First-principles data

orthorhombic Be4CdS3Te2 in Imm2
functional: M06-SX
calculated energy band gap: 1.66 eV

rhombohedral MgHg3CdSe5 in R3m, at 1.5 GPa
functional: hybrid DFT (HSE06)
calculated energy band gap: 0.52 eV

orthorhombic SnHgCu2Se2S2 in Fmm2, -0.8% biaxial strain in the (001) plane
functional: DFT (r2SCAN)
remark: doubtful: the gap is so narrow that the bands may be crossed or inverted
calculated energy band gap: 0.04 eV

cubic HfCs2F6 in Fm-3m
functional: LAK
calculated energy band gap: 8.13 eV

orthorhombic GeSb in Pmna
functional: hybrid DFT (HSE06)
calculated energy band gap: 0.00 eV

rhombohedral AuK2Cs3As2 in R-3m
functional: hybrid DFT (HSE06)
calculated energy band gap: 1.48 eV

monoclinic Nb4TaHfB8 in C2/m, +0.75% biaxial strain in the (001) plane
functional: DFT-PBEsol
calculated energy band gap: 0.00 eV

tetragonal Hf2Pr2O5S2 in I4/mmm
functional: DFT (r2SCAN)
calculated energy band gap: 0.85 eV